Calculated properties

1. gallium monoarsenide, Er at the Ga position (ErGa): r²SCAN Bader charge of the Er atom in charge state 0 1.68 e
2. aluminium nitride, Er at the Al position (ErAl): r²SCAN Bader charge of the Er atom in charge state 0 1.89 e
3. tetragonal zirconium oxide (No. 137), Er at the Zr position (ErZr): r²SCAN Bader charge of the Er atom in charge state -1 2.22 e
4. tetragonal GeSi<sub>3</sub> (No. 115), Er at the Si position (ErSi), chemically ordered alloy, 2g lattice site, coordination shell of 2 Si and 2 Ge with mean radius 2.38 Å: r²SCAN (remark: may be far off, from a poor partition) Bader charge of the Er atom in charge state +1 1.51 e, Bader charge of the Er atom in charge state 0 1.48 e, Bader charge of the Er atom in charge state -1 1.61 e